DFT results

CsKTiSe₃ (C2/m) by r2SCAN+rVV10 -> nearest neighbours (Ti–Se) 2.32 Å, nearest neighbours (K–Se) 3.26 Å, nearest neighbours (Cs–Se) 3.61 Å
BaSr3S4 (Cmmm) by r2SCAN+rVV10 -> electron mass (along b) 0.45 m_e, electron mass (along c) 0.45 m_e, electron mass (along a) 0.46 m_e
HfZrRhCu (Amm2) by r2SCAN meta-GGA -> states at the Fermi level 0.82 per eV per atom
YCu₂Zn₂ (P4/nmm) by r2SCAN meta-GGA -> mean Bader charge (Y) 1.73 e, mean Bader charge (Cu) -0.59 e, mean Bader charge (Zn) -0.28 e
ScNb₅Mo₆ (Immm) by r2SCAN meta-GGA -> electrons per atom (filled shells, Sc 3d) 1.8, band centre from the Fermi level (filled shells, Sc 3d) -1.49 eV, electrons per atom (filled shells, Nb 4d) 4.2, band centre from the Fermi level (filled shells, Nb 4d) -2.05 eV, electrons per atom (filled shells, Mo 4d) 5.3, band centre from the Fermi level (filled shells, Mo 4d) -1.88 eV
Cs₃Fe₂S₄ (Pnma) by r2SCAN+rVV10 -> electrons per atom (filled shells, Cs 5p) 6.0, band centre from the valence band top (filled shells, Cs 5p) -8.68 eV, electrons per atom (filled shells, Fe 3d) 6.3, band centre from the valence band top (filled shells, Fe 3d) -3.25 eV, electrons per atom (filled shells, S 3p) 5.1, band centre from the valence band top (filled shells, S 3p) -2.38 eV
Sc3Pt2Au (P4/mmm) by r2SCAN meta-GGA -> elastic constant (C11) 182 GPa, elastic constant (C12) 120 GPa, elastic constant (C13) 112 GPa, elastic constant (C33) 188 GPa, elastic constant (C44) 51.4 GPa, elastic constant (C66) 49.5 GPa
MgZnHfO4 (Imma) by r2SCAN meta-GGA -> bulk over shear modulus 2.04, longitudinal sound speed 6.17 km/s, transverse sound speed 3.36 km/s, mean sound speed 3.75 km/s, Debye temperature 493 K, minimum lattice thermal conductivity 1.4 W/(m K)
KAlH₄ (Pnma) by r2SCAN shifted to the HSE06 gap -> refractive index at long wavelengths 1.60, electronic permittivity 2.56, refractive index at 589 nm 1.63, birefringence at long wavelengths 0.006, birefringence at 589 nm 0.007, Abbe number 30
HfNi2Ir (P4/mmm) by r2SCAN meta-GGA -> site moments (Hf) -0.04 μB, site moments (Ni) 0.28 μB, site moments (Ir) 0.09 μB
Y8AsP3Te4 (R-3m) by r2SCAN+rVV10 -> elastic constant (C11) 142 GPa, elastic constant (C12) 37.3 GPa, elastic constant (C13) 52.9 GPa, elastic constant (C33) 128 GPa, elastic constant (C44) 64.2 GPa, elastic constant (C14) -21.8 GPa
MnZn₂ (P6/mmm) by r2SCAN meta-GGA -> interband ε2 (0.5 eV) 38, interband ε2 (0.75 eV) 44, interband ε2 (1 eV) 47, interband ε2 (1.25 eV) 36, interband ε2 (1.5 eV) 26, interband ε2 (2 eV) 21